Calculated properties

LaY₅Sb₄As₂ [P1, No. 1] by PET-OMAD-S (machine-learned potential) → bulk elastic modulus 64 GPa
hexagonal magnesium boron nitride by BEEF-vdW → calculated largest gap near E_F 1.508 eV, calculated highest occupied to lowest unoccupied eigenvalue gap 1.508 eV
GaAl₃N₄ [P4̄m2, No. 115], Zn_Al (site 2 of 2), 1 of 24 replaced by PET-OMat-S+D3(BJ) (machine-learned potential) → substitution energy 3.69 eV
2H-tungsten ditelluride, Zn_W, 1 of 8 replaced by r2SCAN+rVV10 → calculated highest occupied to lowest unoccupied eigenvalue gap 0.000 eV
GaAlSb₂(100) surface [Pmn2₁, No. 31], 17.3 Å thick film by r2SCAN → calculated E_g^dir 1.290 eV
CrAu₁₂In₃ [P4/mmm, No. 123], Ag_In (site 1 of 2), 1 of 6 replaced by r2SCAN → lattice constant a 4.119 Å, lattice constant c 16.93 Å, doped-site bond distance d_avg, averaged over the 12 nearest neighbours 2.939 Å, volumetric strain based on volume per atom -0.618 %
Nb₈Ir [I4/mmm, No. 139] by PET-OMAD-S (machine-learned potential) → Voigt–Reuss–Hill shear modulus 47.38 GPa, isotropic Young's modulus in the Voigt–Reuss–Hill (VRH) scheme 130.1 GPa, elastic tensor component C11 257.9 GPa, elastic tensor component C12 123.0 GPa, elastic tensor component C13 134.6 GPa, elastic tensor component C33 238.4 GPa
MgPd₂Cu [I4/mmm, No. 139], Au_Pd (site 1 of 2), 1 of 16 replaced by LDA (remark: doubtful: it includes the strain energy of another functional's geometry) → substitution energy 0.18 eV
Mn₄C [Pm3̄m, No. 221], V_Mn[0] (14-fold site), periodic cell with 40 atoms by PBEsol (remark: doubtful: a reported test of magnetic order or of stability may not show what is said of it) → total magnetization of the cell 0.386 μ_B, highest spin moment of any atom 3.418 μ_B
rubidium hexafluorobromate(112̄0) surface [R3̄m, No. 166], 11.7 Å thick film by SCAN → electron affinity χ 4.16 eV
BaCu₂GaS₄ [I4̄2m, No. 121], Cᵢ[0], periodic cell with 32 atoms by r2SCAN → average DOS within approximately ±0.4 eV of the Fermi level 0.327 states/eV per atom
In₃NSb₂ [I4̄m2, No. 119] by LDA (remark: doubtful: it includes the strain energy of another functional's geometry) → E_f 0.16 eV/atom
NbAu₂ [P6/mmm, No. 191], Sn_Au, 1 of 18 replaced by r2SCAN (remark: doubtful) → substitution energy 1.06 eV
Ti₆CuGa₂ [P6̄2m, No. 189], V_Ga[0], periodic cell with 27 atoms by r2SCAN+D3(BJ)-ATM → average DOS within approximately ±0.4 eV of the Fermi level 1.280 states/eV per atom
PbBi₂S₄ [R3̄m, No. 166], Biᵢ[0], 28-atom supercell, referenced to the pure elements by PET-OMat-S (machine-learned potential) (remark: doubtful: it includes the strain energy of another functional's geometry) → ΔE_f 2.46 eV
Ag₅Cu₄ [I4/mmm, No. 139], Ni_Cu (8-fold site), 12.5% Ni doping by r2SCAN → lattice constant a 2.854 Å, lattice constant c 32.33 Å, doped-site bond distance d_avg, averaged over the 8 nearest neighbours 2.445 Å, volumetric strain based on volume per atom -0.539 %
CrCo₃ [Pm3̄m, No. 221] by PBEsol+DMFT → largest persistent d-electron local moment in the paramagnet 0.556 μ_B, largest equal-time local magnetic moment of any d shell 2.114 μ_B
Ir₂Si(100) surface [Pnma, No. 62], 7.9 Å thick film by HSE06 → vacuum work function 4.96 eV
Ba₅Ca [P6̄2m, No. 189] by HSE06 (remark: doubtful: it includes the strain energy of another functional's geometry) → E_f 0.03 eV/atom
MgYPdAu(110) surface [F4̄3m, No. 216], 4.8 Å thick film by PBEsol → average DOS within approximately ±0.2 eV of the Fermi level 0.579 states/eV per atom
Ti₂PdGe₂ [P4/mbm, No. 127] by PBEsol → calculated VBM–CBM gap 0.00 eV
Ag₃SbSe₃Te [R3m, No. 160] by MACE-MPA-0 (machine-learned potential) → volume 34.0 Å³/atom
Cs4CdZnPb2 [C2/m], Au substituting for Cd, 1 in 4 by r2SCAN → lattice constant a 8.523 Å, lattice constant b 12.06 Å, lattice constant c 7.219 Å, doped-site bond distance d_avg, averaged over the 2 nearest neighbours 2.760 Å, volumetric strain based on volume per atom -0.760 %
LaTlI [P3̄m1, No. 164] by SevenNet-0+D3(BJ) (machine-learned potential) → volume 36.1 Å³/atom
LiMgCl₂Br [P2₁/m, No. 11] by SG4 → E_f -1.70 eV/atom
Cr3Si-type V₃Pt, Mo_V, 1 of 24 replaced by SG4 → average DOS within approximately ±0.4 eV of the Fermi level 1.228 states/eV per atom
BaCaGe(100) surface [Pnma, No. 62], 12.7 Å thick film by SOGGA → vacuum work function 3.48 eV
CsRb₄Br₅(110) surface [I4/mmm, No. 139], 13.9 Å thick film by HSE06 → calculated VBM–CBM gap 5.25 eV
Mg₂HgZnTe₄ [Pm, No. 6], V_Te[0] (next to 1 Hg and 3 Mg), 32-atom supercell, referenced to the pure elements by PET-MAD-S 1.6 (machine-learned potential) → ΔE_f 2.44 eV
rubidium tin trichloride(001) surface [P2₁/m, No. 11], 7.8 Å thick film by HISS → electron affinity χ 1.49 eV
LaRhSi₂ [P2₁/m, No. 11], V_La[0], periodic cell with 32 atoms by HSEsol → average DOS within approximately ±0.4 eV of the Fermi level 0.332 states/eV per atom
Hf3NiSi3 [C2/m], Zn substituting for Ni, 1 in 6 by r2SCAN+rVV10 (remark: doubtful: it includes the strain energy of another functional's geometry) → substitution energy 1.44 eV